First-principles data

[r2SCAN with HSE06 band edges] Ag2CO3 [P21/m], F on O's site, site 4f at 0.29 0.63 0.41 (remark: further charges may be stable): transition level above valence band (+1/-1) = 1.67 eV, transition level below conduction band (+1/-1) = 0.21 eV
[r2SCAN+rVV10 with HSE06 band edges] Bi2AsS2 [C2/m], interstitial H, in the growth that favours it most: formation energy with Fermi level in mid gap = 1.16 eV
[HSE06] β-calcium orthosilicate, silicon vacancy (VSi) (remark: further charges may be stable): transition level above valence band (-2/-4) = 3.28 eV, transition level below conduction band (-2/-4) = 3.36 eV
[HSE06] orthorhombic strontium metaborate(010) surface [Pbcn], terminated by 2 O, with 2 B beneath, from the bulk band edges: ionization potential = 7.7 eV
[r²SCAN] monoclinic C3Cr2Yb2(100) surface [C2/m], terminated by half a plane of C, with Yb beneath: outer atoms move out from slab middle (C) = -0.20 Å
[r2SCAN+rVV10] Pb0.255Sr0.745S [Fm-3m], random mixed crystal: mean nearest neighbour distances (Pb–S) = 3.01 Å, mean nearest neighbour distances (Sr–S) = 3.00 Å
[r²SCAN] cubic CuPt7 [Fm-3m], tin dissolved at low concentration (remark: it replaces Cu; with a chemical potential of -0.66 eV for the replaced atom): heat of solution from its element = -1.40 eV
[r²SCAN] monoclinic As2BaGeO8(11-2) surface [C2/m], O-terminated, with O, O, O and BaGeAs2 beneath: filled surface states above valence top = 0.41 eV, tensile surface stress averaged over directions = 1.1 N/m
[r2SCAN+rVV10] AgTe3 [Im-3m], (110) surface, ending in half a plane of Te over AgTe: surface energy = 0.5 J/m2
[r²SCAN] trigonal Ca9O2Sn3(10-10) surface [P-3m1], CaSn-terminated, with 2 Ca beneath: work function = 3.2 eV
[r2SCAN+U] monoclinic In2Mn3O14Sb3(110) surface [C2/m], terminated by half a plane of O, with 2 O beneath, from the bulk band edges: ionization potential = 6.2 eV
[r²SCAN] bixbyite diindium trioxide, carbon–hydrogen complex (C_O–H_i) (remark: the host may rearrange around C_O–H_i(+3)): binding energy (positive if they attract) (C_O(+2) + H_i(+1) → C_O–H_i(+3)) = 0.04 eV